Computed values

| Formula | Case | Theory | Remark | Result |
|---|---|---|---|---|
| amorphous Ga-Zn oxide (Ga:Zn = 2:1) | Zn atom (bonded to 4 O; 3.39 Å from the defect) at an O vacancy holding two H (charge +2; as one H on metal and a hydroxyl; the missing O was bonded to 3 Ga; nearest metals Ga at 1.6 Å, Ga at 2.0 Å, Ga at 2.7 Å, Ga at 3.4 Å and Ga at 3.4 Å) | r2SCAN meta-GGA | such values missed their lab check; a learned potential made the glass; includes a lasting rearrangement of the glass | ⁶⁷Zn quadrupolar coupling constant C_Q -15.8 MHz; quadrupolar asymmetry parameter ηQ 0.23 |
| low-density non-crystalline InGaZnO₄ (mass density 4.75 g/cm³) | Zn atom (neighbours O at 1.82, 1.89 and 2.06 Å; nearest metal Ga at 2.97 Å; 1.95 Å from the defect) at an O vacancy (charge +2; the missing O was bonded to 1 In, 1 Ga and 2 Zn; nearest metals Zn at 2.0 Å, Ga at 2.1 Å, Zn at 2.1 Å, In at 2.9 Å and Zn at 3.1 Å) | LAK on r2SCAN geometries | such values missed their lab check; a learned potential made the glass; the sign means little, as η is near 1 | ⁶⁷Zn quadrupolar coupling constant C_Q 47.2 MHz; quadrupolar asymmetry parameter ηQ 0.91 |
| amorphous In-Ga-Zn oxide (In:Ga:Zn = 2:1:1) | Zn atom (bonded to 4 O; 3.14 Å from the defect) at an O vacancy holding two H (charge 0; as two H on metals; the missing O was bonded to 2 In and 2 Zn; nearest metals Zn at 2.0 Å, In at 2.1 Å, In at 2.2 Å, Zn at 2.5 Å and Zn at 3.4 Å) | r2SCAN meta-GGA | such values missed their lab check; a learned potential made the glass | ⁶⁷Zn quadrupolar coupling constant C_Q -15.5 MHz; quadrupolar asymmetry parameter ηQ 0.18 |
| amorphous indium-zinc oxide (1:1 In:Zn) | Zn atom (neighbours O at 1.95, 1.96, 2.05 and 2.18 Å; H at 1.83 Å; nearest metal Zn at 2.76 Å; 1.83 Å from the defect) at an O vacancy holding one H (charge -1; as H on metal; the missing O was bonded to 3 In and 1 Zn; nearest metals In at 1.7 Å, In at 2.3 Å, In at 2.5 Å, In at 2.5 Å and Zn at 3.5 Å) | LAK on r2SCAN geometries | such values missed their lab check; a learned potential made the glass; it may ionize in a larger cell; metals trap two of the electrons, and in HSE06 such forms are almost never as stable as charge +1 | ⁶⁷Zn quadrupolar coupling constant C_Q -11.5 MHz; quadrupolar asymmetry parameter ηQ 0.81 |
| amorphous gallium-zinc oxide (1:5 Ga:Zn) | Zn atom (bonded to 5 O; to 4 O without the defect; 3.98 Å from the defect) at an O vacancy holding one H (charge +1; as H on metal; the missing O was bonded to 2 Ga and 1 Zn; nearest metals Ga at 1.7 Å, Zn at 1.8 Å, Ga at 3.0 Å, Zn at 3.5 Å and Zn at 3.5 Å) | LAK on r2SCAN geometries | such values missed their lab check; a learned potential made the glass; includes a lasting rearrangement of the glass | ⁶⁷Zn quadrupolar coupling constant C_Q -11.9 MHz |
| amorphous gallium-zinc oxide (5:1 Ga:Zn) | Zn atom (bonded to 3 O; to 4 O without the defect; 1.56 Å from the defect) at an O vacancy (charge 0; the missing O was bonded to 2 Ga and 2 Zn; nearest metals Zn at 1.6 Å, Ga at 1.6 Å, Zn at 2.2 Å, Ga at 2.3 Å and Ga at 3.2 Å) | r2SCAN meta-GGA | such values missed their lab check; a learned potential made the glass | ⁶⁷Zn quadrupolar coupling constant C_Q -10.2 MHz; quadrupolar asymmetry parameter ηQ 0.66 |
| amorphous oxide with a metal composition of In:Ga:Zn = 1:4:1 | Zn atom (bonded to 4 O at 1.89 to 2.14 Å), pristine structure from quench run 1 | r2SCAN with semicore states | such values missed their lab check; a learned potential made the glass | ⁶⁷Zn quadrupolar coupling constant C_Q 19.6 MHz |
| amorphous indium-zinc oxide (1:3 In:Zn) | Zn atom (bonded to 4 O; 3.19 Å from the defect) at interstitial H (charge +1; as a hydroxyl; nearest metals Zn at 2.3 Å, In at 2.7 Å, Zn at 2.7 Å, Zn at 2.8 Å and In at 2.8 Å) | HSE06 on r2SCAN geometries | such values missed their lab check; a learned potential made the glass | ⁶⁷Zn quadrupolar coupling constant C_Q 35.6 MHz |
| amorphous In-Ga-Zn oxide (In:Ga:Zn = 4:2:3) | Zn atom (bonded to 4 O; 3.26 Å from the defect) at interstitial H (charge +1; as a hydroxyl; nearest metals Ga at 2.3 Å, Zn at 2.4 Å, Ga at 2.8 Å, In at 3.1 Å and Zn at 3.2 Å) | LAK on r2SCAN geometries | such values missed their lab check; a learned potential made the glass | ⁶⁷Zn quadrupolar coupling constant C_Q 51.7 MHz |
| amorphous indium-zinc oxide (1:2 In:Zn) | Zn atom (bonded to 5 O; 3.38 Å from the defect) at an O vacancy (charge +2; the missing O was bonded to 3 In and 2 Zn; nearest metals Zn at 2.2 Å, In at 2.4 Å, In at 2.4 Å, Zn at 2.4 Å and In at 2.6 Å) | HSE06 on r2SCAN geometries | such values missed their lab check; a learned potential made the glass | ⁶⁷Zn quadrupolar coupling constant C_Q 16.7 MHz |
| amorphous oxide with a metal composition of In:Ga:Zn = 1:1:4 | Zn atom (bonded to 5 O at 1.95 to 2.48 Å), pristine structure from quench run 4 | HSE06 on r2SCAN geometries | such values missed their lab check; a learned potential made the glass; the sign means little, as η is near 1 | ⁶⁷Zn quadrupolar coupling constant C_Q 9.5 MHz |
| amorphous oxide with a metal composition of In:Ga:Zn = 5:1:6 | Zn atom (bonded to 5 O at 1.99 to 2.10 Å), pristine structure from quench run 3 | r2SCAN meta-GGA | such values missed their lab check; a learned potential made the glass | ⁶⁷Zn quadrupolar coupling constant C_Q 22.9 MHz; quadrupolar asymmetry parameter ηQ 0.42 |